Relaxed structures from a DFT study of C on In's site at the P core of the 90° Shockley partial in InP (F-43m)

They can include metastable forms and reference structures, such as a clean host or a free molecule. Learned potentials proposed many of the starting structures, and made any amorphous part.

The defect in the dipole's cell (CIn287P288, charge -3), relaxed in r2SCAN:
576
Lattice="20.4103 -20.5032 0.021 22.9027 20.5032 -0.0398 0 0 16.707" pbc="T T T"
P 21.189 -17.529 0.017
In 23.584 -16.673 0.018
P 23.485 -14.115 0.009
In 18.662 -13.256 0.013
P 18.666 -10.686 0.009
P 11.416 -10.642 0.021
In 21.08 -9.83 0.005
P 21.146 -7.266 0.004
In 30.644 -6.562 0.007
In 8.943 -6.357 0.022
In 23.559 -6.397 -0.001
P 30.642 -4.046 -0.008
P 8.842 -3.801 0.023
In 3.93 -2.977 0.016
In 18.955 -2.984 -0.003
In 39.932 -2.96 0.014
P 19.41 -0.453 -0.009
In 1.049 0.415 0.015
In 8.174 0.402 0.045
In 36.827 0.351 -0.005
P 22.097 2.987 -0.013
In 17.39 3.889 -0.005
In 24.523 3.854 -0.014
P 17.448 6.431 0.002
P 24.615 6.415 -0.011
P 31.884 6.402 0.011
In 19.838 7.281 -0.008
In 27.044 7.257 -0.009
In 34.308 7.268 -0.02
P 12.639 9.766 -0.017
P 19.834 9.831 0.001
P 27.055 9.825 -0.008
In 15.031 10.616 0.034
In 22.229 10.698 -0.011
In 29.472 10.694 0.009
P 22.159 13.254 -0.012
P 29.43 13.26 -0.009
In 17.322 14.085 0.019
In 24.563 14.107 -0.017
P 24.422 16.664 -0.026
P 37.576 -3.873 0.057
In 33.01 -3.247 0.094
P 3.489 -0.441 0.078
P 14.968 13.153 0.089
In 14.564 0.584 0.201
In 12.068 0.586 1.466
P 12.758 -3.711 1.933
In 32.987 0.393 1.858
In 12.672 -6.291 2.034
P 30.378 -0.547 2.03
In 25.479 0.43 1.998
In 40.718 0.425 2.009
P 11.429 3.028 2.016
In 6.742 3.886 2.039
In 13.792 3.931 2.049
In 9.058 7.268 2.03
P 22.755 20.062 2.043
P 17.569 -17.511 2.087
In 19.979 -16.665 2.098
P 19.89 -14.103 2.097
P 27.073 -14.072 2.07
In 22.295 -13.252 2.096
In 15.031 -13.244 2.103
P 15.041 -10.661 2.096
P 22.275 -10.692 2.092
P 29.442 -10.698 2.074
In 31.857 -9.912 2.088
In 10.212 -9.755 2.117
In 17.466 -9.814 2.098
In 24.675 -9.827 2.091
P 31.831 -7.385 2.092
P 24.721 -7.273 2.088
P 10.227 -7.162 2.107
P 17.528 -7.246 2.101
In 19.957 -6.4 2.093
In 27.126 -6.422 2.084
P 27.254 -3.871 2.077
P 5.201 -3.807 2.114
P 20.127 -3.84 2.095
In 22.562 -2.966 2.074
In 29.663 -3.018 2.079
In 7.628 -2.91 2.148
In 15.293 -2.927 2.061
In 36.373 -2.932 2.131
P 15.932 -0.443 2.122
P 23.013 -0.429 2.059
In 4.751 0.427 2.139
In 18.314 0.416 2.108
P 4.375 2.974 2.079
P 18.526 2.974 2.081
P 25.746 2.987 2.058
P 33.105 2.958 2.095
In 20.922 3.847 2.081
In 28.218 3.804 2.051
In 35.575 3.768 2.072
P 21.015 6.406 2.08
P 28.261 6.383 2.074
P 35.521 6.371 2.07
P 13.843 6.461 2.081
In 30.701 7.228 2.121
In 16.249 7.253 2.091
In 23.419 7.275 2.078
P 16.242 9.794 2.111
P 23.434 9.838 2.078
P 30.705 9.825 2.094
In 18.624 10.675 2.087
In 25.846 10.696 2.078
P 18.554 13.223 2.087
P 25.797 13.261 2.073
In 20.934 14.105 2.073
In 28.211 14.136 2.079
P 20.782 16.658 2.055
In 23.168 17.52 2.053
In 34.182 -6.448 2.194
P 35.787 -0.44 2.198
P 34.055 -3.913 2.32
P 7.212 -0.374 2.26
P 12.33 -0.416 3.864
In 29.027 0.371 3.992
In 11.644 -2.88 4.093
P 26.574 -0.448 4.117
In 1.074 0.429 4.148
In 37.202 0.436 4.09
P 14.933 2.964 4.121
P 7.869 3.101 4.149
In 24.541 3.845 4.148
In 10.264 3.93 4.114
P 10.255 6.47 4.12
P 24.405 16.655 4.143
In 19.591 17.535 4.149
P 21.196 -17.518 4.187
In 23.598 -16.669 4.19
P 16.28 -14.082 4.188
P 23.493 -14.112 4.183
In 25.889 -13.259 4.174
In 18.692 -13.239 4.188
P 11.416 -10.667 4.198
P 18.678 -10.676 4.183
P 25.849 -10.708 4.175
In 28.248 -9.878 4.166
In 13.829 -9.762 4.177
In 21.09 -9.827 4.181
P 21.147 -7.268 4.178
P 28.247 -7.341 4.173
P 13.862 -7.172 4.156
In 30.659 -6.58 4.182
In 16.316 -6.362 4.186
In 23.554 -6.399 4.172
In 9.021 -6.225 4.196
P 30.636 -4.07 4.169
P 37.645 -3.869 4.164
P 16.448 -3.799 4.192
P 23.71 -3.845 4.167
P 9.056 -3.617 4.206
In 3.904 -2.982 4.188
In 18.924 -2.967 4.178
In 26.124 -2.978 4.153
P 3.495 -0.441 4.179
P 19.407 -0.439 4.235
P 39.653 -0.421 4.158
In 14.735 0.393 4.199
In 21.85 0.427 4.178
P 29.403 2.921 4.157
P 22.114 2.983 4.162
P 36.864 3 4.172
In 17.326 3.818 4.161
In 39.273 3.855 4.151
P 31.902 6.289 4.207
P 17.417 6.375 4.173
P 24.628 6.414 4.159
In 19.811 7.247 4.166
In 34.306 7.237 4.163
In 12.655 7.278 4.168
In 27.054 7.268 4.156
P 12.641 9.812 4.172
P 19.823 9.803 4.166
P 27.08 9.847 4.161
In 15.04 10.639 4.189
In 22.216 10.682 4.164
In 29.501 10.74 4.166
P 14.999 13.176 4.218
P 22.152 13.24 4.157
P 29.498 13.327 4.159
In 17.362 14.089 4.172
In 24.553 14.099 4.156
In 31.918 3.652 4.256
In 8.341 0.581 4.39
In 32.898 -3.025 4.46
P 32.264 -0.571 5.09
In 10.834 0.58 5.652
P 30.231 -0.644 6.001
In 29.591 -3.116 6.24
P 36.186 -0.471 6.22
In 25.464 0.441 6.232
In 40.862 0.449 6.223
P 11.43 3.027 6.178
P 25.729 2.995 6.245
In 13.825 3.843 6.223
In 20.914 3.831 6.245
In 28.185 3.822 6.226
P 13.838 6.398 6.236
P 28.252 6.397 6.248
In 9.061 7.269 6.22
In 23.415 7.263 6.244
P 23.429 9.826 6.249
In 25.841 10.683 6.245
P 18.574 13.203 6.242
P 25.785 13.247 6.243
In 20.952 14.096 6.25
In 28.197 14.119 6.237
P 20.812 16.65 6.234
In 23.197 17.52 6.241
P 22.876 20.074 6.24
P 17.595 -17.502 6.29
In 20.004 -16.657 6.287
P 19.9 -14.096 6.281
P 27.074 -14.072 6.277
In 22.305 -13.25 6.276
In 15.063 -13.219 6.276
P 22.277 -10.691 6.272
P 29.448 -10.689 6.258
P 15.05 -10.646 6.263
In 31.854 -9.877 6.282
In 10.211 -9.754 6.278
In 17.476 -9.81 6.27
In 24.676 -9.83 6.261
P 24.71 -7.278 6.265
P 31.848 -7.344 6.289
P 10.224 -7.163 6.281
P 17.535 -7.249 6.261
In 34.237 -6.502 6.336
In 19.961 -6.4 6.265
In 27.115 -6.447 6.262
In 12.669 -6.291 6.268
P 27.195 -3.9 6.262
P 5.175 -3.831 6.268
P 20.127 -3.845 6.258
P 12.745 -3.705 6.276
In 22.558 -2.971 6.257
In 36.508 -3.016 6.272
In 7.591 -2.913 6.269
In 15.262 -2.913 6.303
P 6.963 -0.426 6.324
P 23.027 -0.439 6.261
In 4.583 0.421 6.309
In 18.165 0.419 6.312
P 4.36 2.982 6.268
P 18.505 2.966 6.251
In 35.646 3.843 6.282
In 6.739 3.88 6.263
P 21.01 6.393 6.25
P 35.552 6.416 6.261
In 16.233 7.239 6.256
In 30.689 7.246 6.255
P 16.238 9.785 6.266
P 30.7 9.837 6.252
In 18.627 10.655 6.251
P 34.19 -3.97 6.425
P 15.694 -0.38 6.42
P 33.245 2.908 6.4
In 33.845 0.391 6.804
P 10.56 -0.433 8.036
In 29.232 0.398 8.235
In 37.367 0.414 8.247
In 28.276 -9.823 8.344
P 13.896 -7.215 8.332
P 37.692 -3.94 8.341
P 16.502 -3.835 8.35
In 26.127 -2.953 8.345
In 11.263 -2.899 8.265
P 26.711 -0.436 8.282
P 39.757 -0.446 8.338
In 21.845 0.433 8.339
P 7.923 2.979 8.33
P 22.098 2.987 8.341
P 29.422 2.961 8.308
P 15.012 3.092 8.333
In 10.288 3.883 8.277
In 17.391 3.884 8.341
In 24.524 3.85 8.332
P 10.25 6.428 8.3
P 17.45 6.426 8.34
P 24.61 6.413 8.339
In 12.654 7.235 8.321
In 19.84 7.276 8.34
In 27.037 7.255 8.337
In 34.306 7.27 8.346
P 12.646 9.772 8.33
P 19.838 9.826 8.342
P 27.049 9.825 8.339
In 22.232 10.693 8.341
In 29.465 10.7 8.334
P 22.166 13.25 8.343
P 29.424 13.265 8.331
In 17.387 14.023 8.339
In 24.569 14.106 8.338
P 24.428 16.662 8.337
In 19.625 17.499 8.338
P 21.199 -17.518 8.385
In 23.595 -16.662 8.378
P 16.274 -14.081 8.374
P 23.502 -14.101 8.367
In 18.69 -13.237 8.371
In 25.886 -13.207 8.352
P 18.674 -10.671 8.364
P 25.87 -10.658 8.352
P 11.412 -10.643 8.374
In 13.84 -9.789 8.357
In 21.088 -9.822 8.36
P 21.144 -7.26 8.359
P 28.306 -7.273 8.351
In 8.938 -6.354 8.37
In 16.34 -6.389 8.355
In 23.555 -6.394 8.354
In 30.711 -6.436 8.368
P 30.79 -3.881 8.352
P 8.837 -3.799 8.373
P 23.713 -3.835 8.352
In 3.935 -2.976 8.375
In 18.955 -2.983 8.355
P 19.421 -0.453 8.351
P 3.514 -0.438 8.449
In 1.085 0.428 8.414
In 8.164 0.404 8.399
P 36.874 2.954 8.373
In 31.899 3.787 8.416
In 39.278 3.856 8.353
P 31.885 6.379 8.358
In 15.044 10.606 8.359
P 15.009 13.144 8.393
In 33.192 -3.069 8.582
In 14.565 0.579 8.551
P 33.938 -0.616 9.258
In 12.066 0.583 9.812
P 35.99 -0.66 10.119
P 12.758 -3.705 10.284
P 27.073 -14.07 10.426
P 22.281 -10.687 10.446
P 29.441 -10.697 10.428
In 31.855 -9.92 10.434
In 24.681 -9.821 10.442
P 31.841 -7.39 10.436
P 24.728 -7.266 10.439
In 19.954 -6.399 10.449
In 27.132 -6.414 10.434
In 12.672 -6.285 10.387
P 27.253 -3.859 10.426
In 22.556 -2.96 10.44
In 29.658 -3.021 10.436
In 15.294 -2.924 10.416
P 30.202 -0.503 10.407
P 23.029 -0.426 10.431
In 25.501 0.434 10.388
P 4.377 2.975 10.441
P 11.428 3.024 10.363
P 18.525 2.978 10.433
P 25.736 2.992 10.414
In 28.201 3.807 10.426
In 35.531 3.753 10.447
In 6.742 3.887 10.395
In 13.793 3.925 10.397
In 20.922 3.85 10.435
P 21.012 6.411 10.436
P 28.251 6.39 10.421
P 35.506 6.36 10.426
P 13.844 6.454 10.426
In 16.254 7.234 10.431
In 9.057 7.268 10.383
In 23.418 7.275 10.433
In 30.671 7.285 10.433
P 16.251 9.771 10.438
P 23.431 9.838 10.436
P 30.695 9.866 10.424
In 18.634 10.65 10.437
In 25.845 10.694 10.432
P 18.575 13.196 10.439
P 25.794 13.26 10.433
In 20.95 14.091 10.438
In 28.209 14.133 10.431
P 20.804 16.646 10.443
In 23.188 17.514 10.429
P 22.784 20.059 10.447
P 17.592 -17.51 10.486
In 19.999 -16.658 10.476
P 19.896 -14.098 10.46
In 15.022 -13.252 10.462
In 22.301 -13.247 10.453
P 15.037 -10.667 10.453
In 17.463 -9.817 10.454
In 10.211 -9.739 10.465
P 10.226 -7.15 10.456
P 17.526 -7.248 10.457
In 34.234 -6.59 10.529
P 5.198 -3.809 10.474
P 20.124 -3.839 10.455
In 36.523 -3.168 10.454
In 7.626 -2.912 10.504
P 15.935 -0.44 10.475
In 4.753 0.427 10.516
In 18.318 0.419 10.462
In 40.763 0.434 10.497
P 7.213 -0.375 10.62
P 33.034 2.985 10.578
P 34.186 -4.069 10.659
In 32.522 0.494 11.096
P 12.331 -0.414 12.214
In 11.646 -2.877 12.446
In 36.839 0.405 12.409
P 16.252 -14.11 12.546
P 23.49 -14.114 12.541
In 18.668 -13.257 12.544
In 25.885 -13.262 12.531
P 18.67 -10.69 12.537
P 25.842 -10.711 12.528
P 11.42 -10.638 12.546
In 28.241 -9.886 12.521
In 13.834 -9.75 12.533
In 21.083 -9.833 12.534
P 21.149 -7.272 12.53
P 28.241 -7.348 12.522
P 13.866 -7.163 12.51
In 30.656 -6.612 12.531
In 16.319 -6.358 12.542
In 23.557 -6.397 12.525
P 30.644 -4.096 12.492
P 16.45 -3.794 12.548
P 23.723 -3.841 12.521
In 18.924 -2.962 12.537
In 26.138 -2.969 12.519
In 39.985 -2.968 12.538
P 26.619 -0.438 12.518
P 39.404 -0.443 12.489
In 21.852 0.431 12.54
In 29.071 0.41 12.49
P 14.934 2.966 12.473
P 22.11 2.987 12.518
P 29.406 2.969 12.526
P 36.783 2.974 12.534
P 7.87 3.092 12.502
In 17.326 3.822 12.515
In 24.537 3.849 12.509
In 39.215 3.819 12.516
In 10.264 3.918 12.464
P 17.414 6.38 12.529
P 24.629 6.417 12.515
P 10.251 6.456 12.469
P 31.862 6.463 12.538
In 12.652 7.255 12.515
In 19.808 7.252 12.526
In 27.057 7.27 12.515
In 34.305 7.274 12.522
P 12.637 9.785 12.514
P 19.816 9.809 12.536
P 27.08 9.848 12.515
In 15.054 10.554 12.537
In 22.213 10.681 12.527
In 29.497 10.751 12.517
P 22.147 13.24 12.534
P 29.498 13.334 12.512
In 17.376 14.022 12.536
In 24.55 14.096 12.522
P 24.401 16.652 12.525
P 21.204 -17.524 12.561
In 23.602 -16.67 12.553
In 9.022 -6.221 12.551
P 37.665 -3.942 12.573
P 9.059 -3.615 12.559
In 3.903 -2.989 12.556
P 3.487 -0.448 12.555
P 19.408 -0.434 12.593
In 1.063 0.421 12.561
In 14.734 0.396 12.55
P 15.03 13.073 12.563
In 32.973 -3.229 12.735
In 8.348 0.574 12.747
In 31.886 3.898 12.706
P 32.647 -0.726 13.504
In 10.84 0.578 14.009
P 30.522 -0.618 14.393
P 35.68 -0.569 14.499
P 11.432 3.025 14.532
P 17.56 -17.526 14.636
In 19.972 -16.675 14.639
P 19.881 -14.111 14.633
P 27.065 -14.087 14.631
In 22.287 -13.258 14.628
In 15.022 -13.245 14.63
P 15.042 -10.662 14.614
P 22.271 -10.696 14.624
P 29.428 -10.722 14.609
In 31.837 -9.934 14.627
In 17.466 -9.821 14.623
In 24.67 -9.827 14.613
In 10.216 -9.743 14.636
P 31.82 -7.412 14.632
P 17.536 -7.256 14.614
P 24.719 -7.271 14.613
P 10.228 -7.154 14.636
In 19.963 -6.404 14.618
In 27.126 -6.426 14.61
In 12.672 -6.285 14.622
P 27.255 -3.87 14.602
P 5.182 -3.839 14.629
P 20.134 -3.848 14.611
P 12.747 -3.701 14.63
In 29.677 -3.082 14.575
In 36.418 -3.059 14.63
In 22.567 -2.973 14.614
In 7.596 -2.918 14.627
P 23.034 -0.439 14.62
In 25.472 0.443 14.614
In 40.646 0.405 14.594
P 33.06 2.763 14.625
P 4.365 2.974 14.624
P 18.502 2.973 14.608
P 25.721 2.998 14.606
In 13.826 3.842 14.578
In 20.911 3.837 14.602
In 28.176 3.825 14.599
In 35.39 3.774 14.609
In 6.741 3.869 14.617
P 13.836 6.396 14.591
P 21.009 6.399 14.609
P 28.254 6.405 14.61
P 35.517 6.38 14.599
In 9.053 7.243 14.571
In 16.233 7.233 14.622
In 23.417 7.263 14.602
In 30.676 7.304 14.639
P 16.233 9.777 14.649
P 23.431 9.826 14.609
P 30.694 9.88 14.616
In 18.616 10.664 14.627
In 25.845 10.68 14.604
P 18.548 13.215 14.649
P 25.789 13.243 14.603
In 20.926 14.111 14.617
In 28.202 14.111 14.599
P 20.767 16.668 14.62
In 23.157 17.528 14.607
P 22.732 20.071 14.591
In 34.231 -6.654 14.667
P 34.164 -4.164 14.734
In 15.261 -2.908 14.658
C 33.895 -0.514 14.745
P 6.971 -0.431 14.681
In 4.594 0.415 14.668
In 18.157 0.426 14.664
P 15.687 -0.375 14.773
P 33.687 -0.888 16.449
P 10.568 -0.433 16.393
In 11.266 -2.9 16.621
P 26.764 -0.438 16.633
In 29.325 0.386 16.637
In 31.932 3.811 16.62
In 10.291 3.879 16.632
P 16.247 -14.111 16.719
In 25.868 -13.231 16.703
P 25.838 -10.688 16.704
In 28.242 -9.877 16.695
In 13.841 -9.788 16.706
P 28.241 -7.34 16.701
P 13.898 -7.215 16.684
In 16.342 -6.39 16.705
P 16.503 -3.836 16.701
P 23.737 -3.838 16.7
In 26.16 -2.954 16.692
P 39.419 -0.435 16.673
In 21.829 0.434 16.683
P 36.769 2.949 16.653
P 7.927 2.975 16.685
P 29.44 2.958 16.658
P 15.011 3.097 16.691
In 39.192 3.81 16.673
P 10.249 6.423 16.656
In 12.653 7.231 16.679
